DFT results

| Crystal | Space group | Functional | Remark | Result |
|---|---|---|---|---|
| C12H8O14Sr2 | P-1 | r²SCAN+rVV10 | - | main component Vzz of the EFG tensor at Sr -3.67 ×10²¹ V/m²; EFG asymmetry parameter η at the Sr site 0.48; unsigned quadrupole coupling constant (QCC) of Sr 27.1 MHz; maximum strontium nuclear quadrupole resonance (NQR) frequency 4.43 MHz |
| AgCuHgF6 | P42nm | r²SCAN | - | CBM effective mass 1.90 m_0 |
| Rb3Na(BO3)2 | P-3m1 | r²SCAN | - | energy above hull (E_hull) 74 meV per atom; cohesive energy (E_coh) 4.72 eV per atom; ρ_calc 3.17 g/cm³ |
| MgHfPtZn | F-43m | r²SCAN | - | N(EF) with SOC 0.46 per eV per atom; cohesive energy Ec including the spin-orbit interaction 4.27 eV per atom |
| NiPd7Pt4 | P-3m1 | r²SCAN | - | site-resolved magnetic moment (Ni) -1.13 μB |
| GdSc3(BO3)4 | P-1 | r²SCAN shifted to the HSE06 gap | - | n (λ = 589 nm, E at 29° to b) 1.79; refractive index n at 7° from [100] (λ = 589 nm) 1.85; refractive index n for 589 nm light polarised at 45° to the c axis 1.86 |
| La2Ir3CuGa4 | P-4m2 | r²SCAN | - | hyperbolic spectral bandwidth Δ(ħω) 0.00 eV; average interband dielectric loss factor ε″ over the 800–2500 nm band 36 |
| Dy(IO3)3·2H2O | P-1 | r²SCAN+rVV10 | - | elastic constant C24 3.5 GPa; elastic constant C25 1.0 GPa; elastic constant C26 3.0 GPa; elastic constant C34 -8.8 GPa; elastic constant C35 5.5 GPa; elastic constant C36 -4.2 GPa |
| Mg2AuAl | P63/mmc | r²SCAN | - | real part of the dielectric function at 633 nm 8.5; imaginary relative permittivity (2nk) at 633 nm 34 |
| Fe3Co4Al | P4/mmm | r²SCAN | - | site-resolved magnetic moment (Co) 1.70 μB; site-resolved magnetic moment (Al) -0.09 μB |
| Ni3Cu | Cmmm | r²SCAN | metallic, and in good metals electrons carry most of the heat | Pugh's ratio B/G 2.32; speed of sound (longitudinal) 5.90 km/s; transverse sound velocity 3.09 km/s; average elastic wave velocity vm 3.45 km/s; Debye temperature θD 466 K; minimum lattice thermal conductivity 1.4 W/m-K |
| CsPbYCl6 | P312 | r²SCAN+rVV10 | - | density of states effective mass for electrons 3.5 m_0; electron effective density of states (Nc) at 300 K 1.6e+20 cm^-3; ΔE to next CB 0.05 eV; effective mass of a hole (m*h) 9.0 m_0; hole density-of-states effective mass 8.7 m_0; effective density of states at the valence band edge at 300 K 6.4e+20 cm^-3 |